DFT results

crystal	system	functional	remark	result
attack by H2O2, with retention of its O–O bond, that ruptures the Ge–O bond of a Ge(OGeH3)2(OH)-OGeH3 cluster representing GeO2 in aqueous medium	extra explicit waters: 3, etchant: 1 M, mechanism: associative	r²SCAN-D4/SMD//B3LYP-D4	this method missed its lab check	Gibbs energy of the reactant complex relative to the separated reactants (25 °C) 10.9 kJ/mol; Gibbs energy of the first intermediate relative to the separated reactants (adduct, 25 °C) 42.5 kJ/mol; Gibbs energy of the second intermediate relative to the separated reactants (adduct, 25 °C) 31.2 kJ/mol; Gibbs energy of the third transition state relative to the separated reactants (Ge-O breaks, 25 °C) 43.8 kJ/mol; Gibbs energy of the product complex relative to the separated reactants (25 °C) 29.7 kJ/mol
Si(OSiH3)(SiH3)2-H + HF2⁻ + NH4⁺ (aq), Si-H bond cleavage (Si native oxide cluster model)	microsolvated by 3 additional H2O, c(preassociated etchant) = 1 mol/L, associative path	ωB97M-V/SMD//B3LYP-D4	this method missed its lab check	Gibbs energy of the reactant complex relative to the separated reactants (25 °C) 29.5 kJ/mol; Gibbs energy of the first transition state relative to the separated reactants (Si-F forms and 2 H transfers, 25 °C) 45.3 kJ/mol; Gibbs energy of the intermediate relative to the separated reactants (adduct, 25 °C) 37.4 kJ/mol; Gibbs energy of the second transition state relative to the separated reactants (Si-H breaks and H transfer, 25 °C) 63.7 kJ/mol; Gibbs energy of the product complex relative to the separated reactants (25 °C) -74.1 kJ/mol
the aqueous cleavage of the Si-C bond of Si(OH)2F-CH3 (a cluster model of a low-k organosilicate) by HF with H3O⁺	3 further explicit waters, etchant at 1 mol/L, its parts already together, associative path	ωB97M-V/SMD//B3LYP-D4	this method missed its lab check	Gibbs energy of the reactant complex relative to the separated reactants (25 °C) 26.2 kJ/mol; Gibbs energy of the first transition state relative to the separated reactants (Si-F forms and H transfer, 25 °C) 57.0 kJ/mol; Gibbs energy of the intermediate relative to the separated reactants (adduct, 25 °C) 42.4 kJ/mol; Gibbs energy of the second transition state relative to the separated reactants (Si-C breaks and H transfer, 25 °C) 150.1 kJ/mol; Gibbs energy of the product complex relative to the separated reactants (25 °C) -78.0 kJ/mol
aqueous cleavage of the Si-O bond of Si(C(CH3)3)(OH)2-OSiH3 (a cluster model of a low-k film or a silane's monolayer) by acid hydrolysis with H3O⁺	extra explicit waters: 3, etchant: 1 M, mechanism: associative	LC-ωPBE-D3(BJ)/SMD//B3LYP-D4	this method missed its lab check; probably too high, as the hydronium must stay beside the bond	Gibbs energy of the reactant complex relative to the separated reactants (25 °C) 31.4 kJ/mol; Gibbs energy of the first transition state relative to the separated reactants (Si-O forms and 2 H transfers, 25 °C) 105.9 kJ/mol; Gibbs energy of the intermediate relative to the separated reactants (adduct, 25 °C) 102.9 kJ/mol; Gibbs energy of the product complex relative to the separated reactants (25 °C) 52.0 kJ/mol